Computed values

Compound; Case; Functional; Remark; Segregation energy relative to the film centre, negative if favourable [eV per Sc]
unsupported (100) nanosheet comprising 6 cationic layers of orthorhombic Pca21-HfO2; polar axis c, 1×2 cell, bare, doped with 2 Sc for Hf and 1 O vacancy per 51 Å² cell, dopants in the second cation layer; one-shot HSE06 on r2SCAN+rVV10 orbitals and geometries; "the same calculation in r2SCAN+rVV10 missed its lab check; the doped film is only metastable with the dopants in the middle; includes a rearrangement of a face with the dopants in the middle"; -0.119